Simulation summary

monoclinic HfO2 [P21/c], C_O–F_O center by r2SCAN meta-GGA (remark: C_O–F_O(+7) has rearranged away from the named sites; C_O–F_O(+7) may not be converged) => metastable trap level E_t − E_v (+6/+7) 1.63 eV
monoclinic ZrO2 [P21/c], Cl on O's site next to N on O's site by r2SCAN meta-GGA => metastable trap level E_t − E_v (+3/+4) 0.43 eV, metastable trap level E_t − E_v (0/+1) 0.89 eV